Q: What does PET-MAD-S 1.6+D3(BJ) (machine-learned potential) give for ZnSiAsP in No. 24?
A: The enthalpy of mixing ΔH$_{mix}$ from the I$\bar{4}$2d end members ZnSiP$_{2}$ and ZnSiAs$_{2}$ is 7.806 meV atom⁻¹.